compound	space group	case	method	result
CrV2WN4	P-6m2	P-6m2 ordered phase, 18% dissimilar pairs	r2SCAN meta-GGA	lattice constant a 2.774 Å; length of lattice vector c 10.68 Å; volumetric mass density 9.186 g/cm^3; mean nearest-neighbour distance 2.074 Å
Mo4ReS9Te	Cm	(001)-plane biaxial strain: -0.8%	rVV10	lattice constant a 18.02 Å; cell length b 3.251 Å; length of lattice vector c 9.905 Å; volumetric mass density 5.671 g/cm^3; mean nearest-neighbour distance 2.446 Å; minimum first-shell distance around Re 2.409 Å
ordered Sn0.1Ge0.9	I-4m2	-	r2SCAN meta-GGA	lattice constant a 4.078 Å; length of lattice vector c 28.84 Å; volumetric mass density 5.347 g/cm^3; mean nearest-neighbour distance 2.485 Å
Pt3Ni3Cd2	Pmmm	spins ferromagnetic	DFT (PBEsol)	lattice constant a 3.781 Å; cell length b 3.916 Å; length of lattice vector c 7.667 Å; volumetric mass density 14.43 g/cm^3; mean nearest-neighbour distance 2.675 Å